Calculations on a substitutional Al impurity at the Si site next to a substitutional C impurity at the Si site in β-trisilicon tetranitride (net magnetization 1 μB (q = 0), 0 μB (q = -1), metastable geometry for q = 0) with HSE06 (remark: such values missed their lab check) yield a 1D effective phonon energy ħΩ, charge 0, 0/-1 CCD of 61 meV, a Franck–Condon shift dFC in charge state -1, from the geometry of charge state 0 of 0.92 eV, a Huang–Rhys factor in charge state -1, starting from the geometry of charge state 0 of 12, a 1D effective phonon energy ħΩ, charge -1, 0/-1 CCD of 72 meV and a full width at half maximum of the emission band at 0 K for electron capture at charge 0 of 0.66 eV. Calculations on a substitutional Zn impurity at the Mg site in magnesium monoxide (MgO) (spin state with total moment 1 μB for defect charge +1 and 0 μB for defect charge 0) with r2SCAN (remark: one charge would lose its carrier to a band; such values missed their lab check) yield a 1D effective phonon energy ħΩ, charge +1, +1/0 CCD of 40 meV, a Franck–Condon shift dFC in charge state 0, from the geometry of charge state +1 of 0.57 eV, a Huang–Rhys factor in charge state 0, starting from the geometry of charge state +1 of 7.1, a 1D effective phonon energy ħΩ, charge 0, +1/0 CCD of 64 meV and a full width at half maximum of the emission band at 0 K for electron capture at charge +1 of 0.54 eV. With DD-r²SCAN, we obtain for a substitutional Sc impurity at the Al site in corundum (aluminum(III) oxide) (spin state with total moment 1 μB for defect charge +1 and 0 μB for defect charge 0) (remark: such values missed their lab check) a 1D effective phonon energy ħΩ, charge +1, +1/0 CCD of 54 meV, a Franck–Condon shift dFC in charge state 0, from the geometry of charge state +1 of 1.89 eV, a Huang–Rhys factor in charge state 0, starting from the geometry of charge state +1 of 28, a 1D effective phonon energy ħΩ, charge 0, +1/0 CCD of 61 meV and a full width at half maximum of the emission band at 0 K for electron capture at charge +1 of 0.83 eV.